formula & system & theory & remark & result \\
\hline
amorphous In-Ga oxide (In:Ga = 1:1) & O atom (bonded to 2 In and 1 Ga; 3.07 Å from the defect) at interstitial H (charge -1; as H on metal; nearest metals Ga at 1.7 Å, In at 2.0 Å, In at 2.7 Å, Ga at 3.0 Å and In at 3.6 Å) & r2SCAN & such values missed their lab check; a learned potential made the glass; usually not the lowest form at this charge & quadrupole coupling C_Q of ¹⁷O 4.14 MHz; field-gradient asymmetry η 0.74 \\
Σ61 (11 1 0)[001] symmetric tilt grain boundary in bcc Mo & - & PBEsol & the same calculation in r2SCAN missed its lab check; may depend on the cell's size & grain boundary energy 1.374 J/m² \\